At the r2SCAN+rVV10 level, Ruddlesden–Popper SnCs2I2Cl2 shows a density of 4.06 g cm⁻³, an E_hull (compound itself excluded from the hull) of -8 meV per atom and a cohesive energy of 3.11 eV atom⁻¹.
At the r2SCAN+rVV10 level, Be2LiKF6 (P3) shows a density of 1.80 g cm⁻³ and a cohesive energy of 4.91 eV atom⁻¹.
According to r2SCAN+D4, Te2O3F2 (P-1) has a density of 5.61 g cm⁻³ and an E_hull (compound itself excluded from the hull) of -18 meV per atom.
According to DFT-PBE, Ta5GeB2 (I4/mcm) has a density of 14.44 g cm⁻³, an E_hull (compound itself excluded from the hull) of -43 meV per atom, a cohesive energy of 7.71 eV atom⁻¹ and a D(E_F) of 0.34 per eV per atom.
According to DFT-r2SCAN, wolframite-type ScNbO4 (P2/c) has a density of 4.80 g cm⁻³, an E_hull (compound itself excluded from the hull) of -54 meV per atom and a cohesive energy of 7.00 eV atom⁻¹.
At the vdW-DF-cx level, PbGe3S4 (Pm) shows a density of 5.38 g cm⁻³ and an E_hull (compound itself excluded from the hull) of 20 meV per atom.
At the DFT-r2SCAN level, PbPoO3 (P41) shows a density of 8.94 g cm⁻³, an E_hull (compound itself excluded from the hull) of 47 meV per atom and a cohesive energy of 3.81 eV atom⁻¹.
According to r2SCAN+rVV10, Ca3B2C4N4 (C2/m) has a density of 2.19 g cm⁻³, an E_hull (compound itself excluded from the hull) of 514 meV per atom and a cohesive energy of 5.78 eV atom⁻¹.
At the DFT-r2SCAN level, Cu2PtNiSr4 (P-6m2) shows a density of 4.87 g cm⁻³, an E_hull (compound itself excluded from the hull) of 40 meV per atom, a cohesive energy of 3.43 eV atom⁻¹ and a D(E_F) of 0.76 per eV per atom.
According to r2SCAN+rVV10, HgCs2O (R3m) has a density of 6.10 g cm⁻³, an E_hull (compound itself excluded from the hull) of 77 meV per atom and a cohesive energy of 2.14 eV atom⁻¹.
According to DFT-r2SCAN, AuTh (Cmcm) has a density of 13.52 g cm⁻³, an E_hull (compound itself excluded from the hull) of -29 meV per atom and a D(E_F) of 0.82 per eV per atom.
According to DFT-r2SCAN, NaSrYWO6 (F-43m) has a density of 5.70 g cm⁻³, an E_hull (compound itself excluded from the hull) of 71 meV per atom and a cohesive energy of 6.10 eV atom⁻¹.